Compound & Space group & Case & Theory & Remark & Result \\
\hline
monoclinic Ba$_3$In$_2$Bi$_4$ & C2/m & +1% uniaxial strain along [001] & r2SCAN meta-GGA & - & DOS near E$_F$ (about ±0.2 eV) 0.140 states/eV per atom; energy relative to the unstrained structure 0.275 meV/atom; applied uniaxial stress (σ > 0 for tension) 0.294 GPa \\
trigonal Rb$_3$Cs$_3$Cd$_6$AsP$_5$ & P31m & - & r2SCAN meta-GGA & - & heat of formation -0.5 eV atom⁻¹ \\
cubic Mg$_2$RuH$_6$ & Fm-3m & at 3 GPa & GGA-PBEsol & - & cell volume per atom 8 Å³/atom \\
orthorhombic SnZn$_3$S$_2$Se$_2$ & Cmm2 & - & PBEsol+D3 & doubtful: it includes the strain energy of another functional's geometry & heat of formation -0.6 eV atom⁻¹ \\